| compound | symmetry | functional | remark | formation energy [eV/atom] |
|---|---|---|---|---|
| Zn4PbS3Se2 | I4mm | r²SCAN-L | doubtful: it includes the strain energy of another functional's geometry | -0.55 |
| Ba3SiSe | Imma | WC | doubtful: it includes the strain energy of another functional's geometry | -0.87 |